DFT results

Formula & Space group & Case & Method & E_vac − E_F [eV] & measured \\
\hline
BaTi2As2O & P4/mmm & (001) surface & LDA & 1.6 & - \\
MgZr2Be2(201) & P4/mbm, tetragonal & - & r²SCAN & 4.0 & - \\
Sc5Ge4(010) & Pnma, orthorhombic & - & r²SCAN & 4.9 & - \\
La4B2N5(110) & C2/m, monoclinic & - & r²SCAN & 2.1 & - \\
Ca2Au2Bi(131) & Cmmm, orthorhombic & - & r2SCAN+rVV10 & 3.4 & - \\
Sc5TiN6(131) & C2/m, monoclinic & - & r²SCAN & 2.5 & - \\
Mg3NiRh2(151) & Cmmm, orthorhombic & non-spin-polarized & r²SCAN & 3.9 & - \\
ZrMnSi & Pnma & (013) surface & r²SCAN & 4.0 & - \\
Nb2Si & I4/mcm & (332) surface & r²SCAN & 4.2 & - \\
Zr2VRe3(0001) & P63/mmc, hexagonal & - & r²SCAN & 2.7 & - \\
Ni2Ir(021) & Cmcm, orthorhombic & - & r2SCAN+rVV10 & 4.8 & - \\
Ti5N2 & C2/c & (11-1) surface & r2SCAN+rVV10 & 3.5 & - \\
NbSi(101) & Cmcm, orthorhombic & - & r2SCAN+rVV10 & 4.4 & - \\
δ′-NbN & P63/mmc & (10-10) surface & r²SCAN & 3.7 & NbN (phase not stated): work function = 3.92 eV \\
Sc2Au2Sn(101) & P4/mbm, tetragonal & - & r²SCAN & 3.6 & - \\
TiMoB(111) & Cmcm, orthorhombic & - & r2SCAN+rVV10 & 4.6 & - \\
HfTi2N2(105) & Immm, orthorhombic & - & r²SCAN & 3.1 & - \\
TaGe(210) & Pnma, orthorhombic & - & r²SCAN & 4.4 & - \\
TmTi2Pd9(113) & P4/mmm, tetragonal & - & r²SCAN & 4.7 & - \\
Pd6P(10-2) & P21/c, monoclinic & - & r²SCAN & 4.6 & - \\
CeMoN2(103) & Pnma, orthorhombic & - & r²SCAN & 3.3 & - \\
Sc4Sb3(110) & I-43d, cubic & - & r2SCAN+rVV10 & 3.3 & - \\
La6Ir3Ga(10-2) & P21/m, monoclinic & - & r²SCAN & 3.1 & - \\
D8m pentatungsten trisilicide(110) & - & - & LDA & 5.0 & - \\
In2Bi(0001) & P63/mmc, hexagonal & - & RPBE & 3.8 & - \\
Mo2RuB2(110) & Pnnm, orthorhombic & - & r²SCAN & 4.2 & - \\
Y16Zn7PdS32(100) & P-43m, cubic & - & r²SCAN & 5.5 & - \\
Sc2OsRh(110) & Fm-3m, cubic & - & PBEsol & 4.2 & - \\
Mg2Zn7(10-10) & R-3m, rhombohedral & - & r²SCAN & 4.2 & - \\
TbSnGe(131) & Cmcm, orthorhombic & - & r2SCAN+rVV10 & 4.0 & - \\
Nb6IrAu(221) & Pm-3, cubic & - & r²SCAN & 3.9 & - \\
B11 TiAu(110) & P4/nmm, tetragonal & - & r²SCAN & 4.6 & - \\